At the ωB97M-V/C-PCM//B3LYP-D4 level, the aqueous cleavage of the Si-O bond of Si(OSiH3)(CH3)2-OSiH3 (a cluster model of a low-k organosilicate) by acid hydrolysis with H3O⁺ (3 further explicit waters, etchant at 1 mol/L, associative path) (remark: this method missed its lab check; probably too high, as the hydronium must stay beside the bond) shows a Gibbs energy of activation at 25 °C taken as the largest increase from the reactants or any preceding minimum of 90.3 kJ mol⁻¹ and a log10 of the per-bond transition state theory rate in s⁻¹ at 25 °C in 1 M etchant of -3.0.